DFT results

1. TaAs [I41md], free-standing 0.59 nm thick (001) film, 4 atomic layers, unlike faces with the top one Ta-terminated, with 8.4 F atoms/nm² adsorbed in an ordered layer on the top face: RPBE on rescaled r2SCAN geometries (remark: not checked against measurements) adsorption energy per F atom (against ½ F2, negative if bound, without zero-point energy) -4.77 eV